Q: What does LDA give for an antiparallel ZrSe$_2$ homobilayer switching from AbC AcB to AbC BaC stacking by interlayer sliding (at +4% biaxial strain, sites lettered from the bottom, anions in capitals) (remark: the same calculation in r2SCAN+rVV10 missed its lab check)?
A: The shear domain wall thickness in the FK model is 4.34 nm.